DFT results

formula; symmetry; functional; enthalpy of formation [eV per atom]
Mg2RhH7; Fm-3m, no. 225; r2SCAN; -0.2
Cs6CdC48; Cmmm; PBEsol; -0.1